Calculations on Na3Mn2Sb3O12 in P1 with r²SCAN+U yield an atomic volume of 12.1 Å³/atom.
Calculations on NiPtTe2 in R-3m with r²SCAN yield an atomic volume of 22.0 Å³/atom.